{"formula": "AuCr₃", "sg": "Pm-3n, no. 223", "xc": "PET-OMat-S (machine-learned potential)", "polycrystalline shear modulus in the Voigt-Reuss-Hill approximation [GPa]": 45.43, "modulus of elasticity (Hill average) [GPa]": 123.8, "C11 [GPa]": 263.7, "C12 [GPa]": 93.37, "C44 [GPa]": 29.00, "VRH Poisson's ratio": 0.363}
{"formula": "HgLi₂SiS₂Se₂", "sg": "Fmm2, no. 42", "xc": "GGA-PBEsol", "θD from the mean sound velocity [K]": 227.4}
{"formula": "SnHfBa₂S₆", "sg": "Pmn2₁, no. 31", "xc": "r²SCAN", "mass density [g cm⁻³]": 4.915, "nearest-neighbor distance averaged over all atoms [Å]": 2.647, "lattice parameter along the a axis [Å]": 6.987, "unit-cell parameter b [Å]": 6.306, "lattice parameter c [Å]": 11.72, "mean bond length between the Hf site and its 6 nearest neighbours [Å]": 2.552}
{"formula": "InNi₂CoSb", "sg": "P-6m2, no. 187", "case": "-1.5% uniaxial strain along [1-100]", "xc": "PBEsol+DMFT", "largest long-lived d-shell local moment in the paramagnetic state [μ_B]": 0.225, "maximum short-time (τ = 0) d-shell moment [μ_B]": 1.346, "quasiparticle mass enhancement 1/Z": 1.475}
{"formula": "La₄O₃", "sg": "I4/mmm, no. 139", "xc": "TPSS", "calculated bandgap [eV]": 0.00}
{"formula": "Ru₇Ti₂", "sg": "Fmmm, no. 69", "case": "on the lattice of Ti2Al7", "xc": "HSE", "DOS within ~0.2 eV of EF [states/eV per atom]": 1.067}
{"formula": "Ga₂Ni₃IrCo₂", "sg": "P-4m2, no. 115", "xc": "r²SCAN", "volume per atom [A^3/atom]": 11.8}
{"formula": "Hg₃SnSe₄", "sg": "I-42m, no. 121", "case": "+1% uniaxial strain along [100]", "xc": "GGA-PBEsol", "volume per atom [A^3/atom]": 30.9}